Calculations on a two-dimensional (2D) nanosheet of Cr2 Se2 Te1 with rev-vdW-DF2 (remark: doubtful) yield an ionization potential (IP) of 5.38 eV.

With HSEsol, we obtain for a sheet of SnBiSbTe4 (two layers, turned 180°, Te over Te) (remark: doubtful) an ionization potential (IP) of 5.47 eV.

With HSEsol, we obtain for a two-dimensional (2D) nanosheet of molybdenum ditelluride (bilayer, parallel stacking, Te over Te) an ionization potential (IP) of 5.28 eV.

Calculations on a two-dimensional (2D) nanosheet of Se1 Te1 W1 (double layer, interlayer rotation 180°, Te at the W top site) with hybrid DFT (HSE06) (remark: doubtful) yield an ionization potential (IP) of 5.68 eV.